Calculated properties

a slab model of the tetragonal HfO2 (110) surface (P42/nmc, free-standing, 6 cation layers) (orientation given for a 3.6 × 3.6 × 5.2 Å bulk cell, top and bottom each with 1 × (O exchanged for 2 Cl) per 26 Å²) was studied in HSE06 on r2SCAN+rVV10 geometries (remark: not checked against measurements; the film left that phase as it relaxed, and what it became depends on the search), where its excess energy normalised to surface area, averaged over both sides, taking the crystal and free HCl and H2O at 0 K as zero equals 0.600 J/m^2, its energy measured from bulk monoclinic (P21/c) and reservoirs of free HCl and H2O at 0 K equals 317.0 meV per cation and its size of the vacuum-level shift from one face to the other equals 0.00 eV.